rhombohedral CeCsPo2 (space group R-3m, No. 166) | r²SCAN+rVV10 | average QTAIM charge of Cs 0.74 e | average QTAIM charge of Ce 1.65 e | average QTAIM charge of Po -1.20 e
NaHg6F12 (space group R-3) | r²SCAN | average QTAIM charge of Na 0.90 e | average QTAIM charge of Hg 1.26 e | average QTAIM charge of F -0.70 e
monoclinic AcYNa2Se4 (space group P2/m, No. 10) | r²SCAN+rVV10 | average QTAIM charge of Na 0.86 e | average QTAIM charge of Y 1.98 e | average QTAIM charge of Ac 1.97 e | average QTAIM charge of Se -1.42 e
BaTe5 (space group Cmmm) | r²SCAN+rVV10 | average QTAIM charge of Ba 1.40 e | average QTAIM charge of Te -0.28 e
hexagonal HfN (space group P6_3/mmc, No. 194) | r²SCAN | average QTAIM charge of Hf 1.95 e | average QTAIM charge of N -1.95 e
monoclinic ScTmO2Te (space group P2_1/m, No. 11) | r²SCAN | average QTAIM charge of Tm 2.08 e | average QTAIM charge of Sc 2.00 e | average QTAIM charge of O -1.39 e | average QTAIM charge of Te -1.29 e
tetragonal Pd3Sb (space group I4/mmm, No. 139) | r²SCAN | average QTAIM charge of Pd -0.21 e | average QTAIM charge of Sb 0.62 e
orthorhombic Ga3Zn5 (space group Cmmm, No. 65) | r²SCAN | average QTAIM charge of Zn 0.05 e | average QTAIM charge of Ga -0.09 e
Ca4PdAgAu2 (space group R-3m) | r²SCAN | average QTAIM charge of Ca 1.36 e | average QTAIM charge of Pd -1.41 e | average QTAIM charge of Ag -1.00 e | average QTAIM charge of Au -1.52 e
monoclinic TiMnTe4 (space group P2/m, No. 10) | r²SCAN+rVV10 | average QTAIM charge of Mn 0.86 e | average QTAIM charge of Ti 1.50 e | average QTAIM charge of Te -0.59 e
tetragonal Zn5Ag3Sr2 (space group P-4m2, No. 115) | r²SCAN | average QTAIM charge of Sr 1.40 e | average QTAIM charge of Ag -0.53 e | average QTAIM charge of Zn -0.24 e
monoclinic Sc6PS3 (space group P2_1/m, No. 11) | r²SCAN | average QTAIM charge of Sc 1.26 e | average QTAIM charge of P -2.15 e | average QTAIM charge of S -1.81 e
trigonal Gd2H2Br3Cl (space group P3m1, No. 156) | r²SCAN+rVV10 | average QTAIM charge of Gd 1.93 e | average QTAIM charge of H -0.60 e | average QTAIM charge of Br -0.65 e | average QTAIM charge of Cl -0.71 e
trigonal W2TaSe2S4 (space group P3m1, No. 156) | r²SCAN+rVV10 | average QTAIM charge of Ta 1.54 e | average QTAIM charge of W 1.49 e | average QTAIM charge of Se -0.77 e | average QTAIM charge of S -0.74 e
rhombohedral InLaO3 (space group R-3c, No. 167) | r²SCAN | average QTAIM charge of La 2.14 e | average QTAIM charge of In 1.95 e | average QTAIM charge of O -1.36 e
orthorhombic CoVNb (space group Amm2, No. 38) | r²SCAN | average QTAIM charge of Nb 0.66 e | average QTAIM charge of V 0.26 e | average QTAIM charge of Co -0.92 e
LiTlCuBr4 (space group P-1) | r²SCAN+U+rVV10 | average QTAIM charge of Li 0.91 e | average QTAIM charge of Tl 0.73 e | average QTAIM charge of Cu 0.75 e | average QTAIM charge of Br -0.60 e
C6H11NO3 (space group P21) | r²SCAN+rVV10 | average QTAIM charge of C 0.52 e | average QTAIM charge of H 0.16 e | average QTAIM charge of O -1.25 e | average QTAIM charge of N -1.10 e
triclinic C12H21CuN2Si (space group P-1, No. 2) | r²SCAN+rVV10 | average QTAIM charge of N -1.57 e | average QTAIM charge of H 0.02 e | average QTAIM charge of Cu 0.51 e | average QTAIM charge of Si 3.04 e | average QTAIM charge of C -0.07 e
tetragonal Zr2HfSb2 (space group P4/mbm, No. 127) | r²SCAN | average QTAIM charge of Hf 0.83 e | average QTAIM charge of Zr 1.18 e | average QTAIM charge of Sb -1.59 e
NpTi2O6 (space group C2/m) | r²SCAN+U | average QTAIM charge of Np 2.63 e | average QTAIM charge of Ti 2.39 e | average QTAIM charge of O -1.23 e
cubic Be2CsF5 (space group P4_132, No. 213) | r²SCAN | average QTAIM charge of Cs 0.95 e | average QTAIM charge of Be 1.78 e | average QTAIM charge of F -0.90 e
hexagonal NiLi2Si3 (space group P6_3/mmc, No. 194) | r²SCAN | average QTAIM charge of Li 0.87 e | average QTAIM charge of Ni -0.69 e | average QTAIM charge of Si -0.35 e
triclinic Ga2ZnV6 (space group P-1, No. 2) | r²SCAN | average QTAIM charge of V 0.36 e | average QTAIM charge of Zn -0.66 e | average QTAIM charge of Ga -0.75 e
ZrIrZn (space group Cmcm) | r²SCAN | average QTAIM charge of Zr 1.73 e | average QTAIM charge of Ir -1.84 e | average QTAIM charge of Zn 0.11 e
YFe (space group P63/mmc) | r²SCAN+rVV10 | average QTAIM charge of Y 1.12 e | average QTAIM charge of Fe -1.12 e
monoclinic CuAgTl2Br6 (space group P2_1/c, No. 14) | r²SCAN+U+rVV10 | average QTAIM charge of Tl 0.74 e | average QTAIM charge of Ag 0.64 e | average QTAIM charge of Cu 0.72 e | average QTAIM charge of Br -0.47 e
trigonal ZrGaRbBr6 (space group P-31c, No. 163) | r²SCAN+rVV10 | average QTAIM charge of Rb 0.86 e | average QTAIM charge of Ga 0.72 e | average QTAIM charge of Zr 2.26 e | average QTAIM charge of Br -0.64 e
rhombohedral Hg2LiKBr6 (space group R-3, No. 148) | r²SCAN+rVV10 | average QTAIM charge of K 0.84 e | average QTAIM charge of Li 0.91 e | average QTAIM charge of Hg 0.71 e | average QTAIM charge of Br -0.53 e
monoclinic PbGeP2O8 (space group C2/c, No. 15) | r²SCAN | average QTAIM charge of Pb 1.58 e | average QTAIM charge of Ge 2.70 e | average QTAIM charge of P 3.89 e | average QTAIM charge of O -1.51 e
hexagonal Ga2Au2ZrGd (space group P-6m2, No. 187) | r²SCAN | average QTAIM charge of Gd 1.63 e | average QTAIM charge of Zr 1.56 e | average QTAIM charge of Au -1.39 e | average QTAIM charge of Ga -0.21 e
triclinic C35H30BrFN4O4 (space group P1, No. 1) | r²SCAN+rVV10 | average QTAIM charge of C 0.22 e | average QTAIM charge of H 0.07 e | average QTAIM charge of O -1.21 e | average QTAIM charge of N -1.06 e | average QTAIM charge of Br -0.08 e | average QTAIM charge of F -0.66 e